Simulation summary

* wurtzite-stannite MnCu2GeSe4: r2SCAN bulk modulus 64 GPa
* Fe2CoZnN (P4/mmm): r2SCAN mean interband ε2 from 800 to 2500 nm 29
* orthorhombic Y4LaS6 (Cmcm): r2SCAN interband ε2 (3 eV) 1.2, interband ε2 (5 eV) 6.3
* orthorhombic TlYb2 (Pnma): r2SCAN reflectance (450 nm) 56 %, reflectance (550 nm) 55 %, reflectance (633 nm) 56 %, reflectance (650 nm) 55 %